AgAuPdSn (110) surface (No. 216), 18.4 Å thick by PET-OMat-S (machine-learned potential) (remark: doubtful: the cells may differ in a second way, such as a distortion that only some of them made, so their differences needn't come from the stated change) => E$_{surf}$ 0.63 J m⁻²
Sr2TiO3F2 (P4/nmm), (100) surface, 3.8 Å film by r2SCAN+D3(BJ) => E$_{surf}$ 0.76 J m⁻²